Calculated properties

According to HSE06-D3(BJ)//r²SCAN+rVV10, the reaction Hf-O-H* + ZrCl4 → Hf-O-ZrCl3* + HCl (next cycle's ligand exchange; following O-H* + HfCl4 → O-HfCl3* + HCl and then O-HfCl3* + H2O → O-HfCl2(OH)* + HCl and then O-HfCl2(OH)* + H2O → O-HfCl(OH)2* + HCl and then O-HfCl(OH)2* + H2O → O-Hf(OH)3* + HCl; the grafted Hf is bonded to one O and one OH of the surface) on α-cristobalite SiO2(101) with 4.9 single Si-OH groups per nm² (slab model with a 1.63 nm² lateral cell) (remark: r2SCAN+rVV10 missed its lab check on barriers; a lower path may exist) has a ΔE‡ (from the adsorbed state) of 1.17 eV and an overall activation energy, largest rise from any state to a later one, with desorption included of 1.37 eV.

At the rev-vdW-DF2//r²SCAN+rVV10 level, the etch step (*Si)3SiBr + NH3(g) → (*Si)3Si(NH2) + HBr(g) (NH3 replacing Br) on Br-covered Si(111) with one adatom bound to each topmost Si (simulation box with 1.15 nm² in-plane area) (remark: r2SCAN+rVV10 missed its lab check on barriers) shows a barrier height ΔE‡ above the adsorbed pre-reaction complex of 1.40 eV, a relative TS energy (separated reactants = 0) of 1.25 eV, a reverse activation energy relative to the adsorbed products of 1.16 eV and an overall activation energy (maximum energy rise from any state to any later state, desorption included) of 1.40 eV.